Calculated properties

1. K<sub>2</sub>Na<sub>2</sub>BeP<sub>2</sub> (R-3m): DFT-r2SCAN volume 28 Å³ per atom
2. NaInTe2 (I-42d): DD-RSH-CAM with spin-orbit coupling theoretical band gap 2.5 eV
3. PtRhO<sub>4</sub> (P2<sub>1</sub>/c): DFT-r2SCAN density 9.50 g/cm³, cohesive energy 4.53 eV/atom, states at Fermi level 0.297 per eV per atom
4. CsNF6 (R-3m): DFT-r2SCAN theoretical band gap 2.6 eV